Q: What does ωB97X-D3(BJ) give for the gas-phase TS for protolytic formation of WO(PH2)Cl3 from WOCl4 and PH3 with release of HCl (on the singlet surface)?
A: The H-Cl distance (forming bond) is 1.55 Å and the H-Cl Mayer bond order (forming bond) is 0.47.

Q: What does HSE06 on r2SCAN geometries give for an O atom (bonded to 1 In and 3 Zn; 3.58 Å from the defect) at an O vacancy holding one H (charge -1; as H on metal; the missing O was bonded to 1 In and 2 Zn; nearest metals Zn at 1.7 Å, Zn at 1.9 Å, In at 2.1 Å, Zn at 3.3 Å and Zn at 3.5 Å) in amorphous ternary oxide containing indium and zinc in a mole ratio of 1 to 1 (remark: such values missed their lab check; a learned potential made the glass; it may ionize in a larger cell; metals trap two of the electrons, and in HSE06 such forms are almost never as stable as charge +1)?
A: The quadrupole coupling C_Q of ¹⁷O is -2.89 MHz.